Calculated properties

| Compound | Functional | Remark | Common logarithm of the tunnelling current at the onset of breakdown [A/cm²] |
|---|---|---|---|
| 1.5 µm layer of doped (1 × 10¹⁵/cm³) Al3InAsP3 | band-to-band tunnelling in the simulated diode, from HSE06-matched PBE bands | an upper limit | -20 |
| 2H-C (thickness 10 µm, doping 5E15 cm⁻³) | VASP (mBJ) | an upper limit | -20 |
| 0.95 µm of GeSi, doped to 1e15 cm⁻³ | VASP (PBE) | an upper limit | -20 |
| 10-micrometer layer of the 2H polytype of AlGa3N4 with 1 × 10¹⁶ dopant atoms/cm³ | Band-to-band tunnelling model with HSE06 gap and PBE momentum matrix elements | - | -15.7 |
| 10-µm-thick wurtzite BP drift layer doped at 7×10¹⁵ cm⁻³ | VASP (PBE) | an upper limit | -20 |
| 1.15 µm layer of doped (1 × 10¹⁵/cm³) Al3InAs4 | VASP (mBJ) | an upper limit | -20 |
| 0.5 µm layer of doped (1 × 10¹⁵/cm³) In4AsP3 | band-to-band tunnelling in the simulated diode, from HSE06-matched PBE bands | - | -4.68 |
| 12 µm of 2H-GaN, doped to 5e15 cm⁻³ | Band-to-band tunnelling model with HSE06 gap and PBE momentum matrix elements | - | -19.9 |